First-principles data

According to HSE06 ΔSCF on r²SCAN geometries, an O atom (of a hydroxyl; neighbours Zn at 2.02 Å (which has 4 O), In at 2.17 Å (5 O), In at 2.32 Å (5 O); H at 0.990 Å; 0.99 Å from the defect) at interstitial H (charge -1; as a hydroxyl; nearest metals In at 2.5 Å, Zn at 2.6 Å, In at 2.6 Å, Ga at 2.8 Å and Zn at 2.8 Å) in amorphous InGaZnO4 cooled from the melt at 3 K/ps (remark: a learned potential made the glass; it may ionize in a larger cell; metals trap two of the electrons, and in HSE06 such forms are almost never as stable as charge +1; without the cell's charged background, about 0.2 eV higher per unit of positive charge) has a core-level O 1s binding-energy shift (relative to its element's mean in the defect-free film) of 1.74 eV.

At the transition-state theory on rev-vdW-DF2//r²SCAN+rVV10 level, tricarbonyl(cycloheptatriene)molybdenum adsorbed on a full inhibitor layer of butanal (bound by butanal → C4H7O* + ½ H2; 5.9 per nm²), less one molecule per cell, on bare Mo(110) (1.54 nm² cell, gas at 10 Pa) (remark: not checked against measurements; with estimated vibrations) shows a log10 of the equilibrium fractional coverage by the intact molecule, ignoring reactions (250 °C) of -9.7.

At the RPBE + dilute-defect thermodynamics level, a Pd_Al center in Pd2Al3 (P-3m1) (Wyckoff site with 1 equivalent positions per conventional cell, oriented site-symmetry symbol -3m.) (remark: not checked against measurements) shows an effective (Arrhenius) formation energy at 300 °C (stoichiometric crystal) of 2.62 eV, an effective (Arrhenius) formation energy at 300 °C (0.2 at.% excess Al) of 3.12 eV and an effective (Arrhenius) formation energy at 300 °C (0.2 at.% excess Pd) of 1.79 eV.

At the r²SCAN+rVV10 level, the etch step (*CH2)SiF2(CH3) + HF(g) + NH3(g) → *CH3 + NH3(g) + SiF3(CH3)(g) (HF breaking the last Si-C back bond, with NH3 as the proton's relay) on (101)-oriented α-cristobalite SiO2 with 4.9 single surface silanol groups per square nanometer (1.63 nm² supercell) (remark: not checked against measurements; a lower adsorbed state, with the proton already passed, may exist) shows a co-adsorption energy of both molecules before reaction (negative if bound) of -1.52 eV.